- PtRhY (space group Imma, No. 74): r2SCAN DOS at the Fermi level (SOC included) 0.75 per eV per atom, cohesive energy with SOC 5.81 eV/atom
- TlZnDy (space group P63/mmc, No. 194): r2SCAN DOS at the Fermi level (SOC included) 0.46 per eV per atom
- Ta3Sr2Ba5O15 (space group I4, No. 79): r2SCAN DOS at the Fermi level (SOC included) 0.37 per eV per atom
- ScTe (space group P4/nmm): r2SCAN+rVV10 DOS at the Fermi level (SOC included) 0.61 per eV per atom
- Cu2PdSn (space group Pmmn): r2SCAN DOS at the Fermi level (SOC included) 0.35 per eV per atom
- Al3Rh4Hf (space group R-3m, No. 166): r2SCAN DOS at the Fermi level (SOC included) 0.48 per eV per atom, cohesive energy with SOC 5.82 eV/atom
- Fe5Pt6Ga (space group Immm): r2SCAN DOS at the Fermi level (SOC included) 0.45 per eV per atom
- ZnNi4Sr2Sb3 (space group P-4m2, No. 115): r2SCAN DOS at the Fermi level (SOC included) 0.53 per eV per atom
- InPt6Co (space group P4/mmm, No. 123): r2SCAN DOS at the Fermi level (SOC included) 0.83 per eV per atom
- V2NpTl3S6 (space group C2/m, No. 12): r2SCAN DOS at the Fermi level (SOC included) 0.36 per eV per atom
- ordered Hf3In0.75Al0.25 (space group P4/mmm, No. 123): r2SCAN DOS at the Fermi level (SOC included) 0.77 per eV per atom
- BiRh3Te (space group Pmc21, No. 26): r2SCAN DOS at the Fermi level (SOC included) 0.63 per eV per atom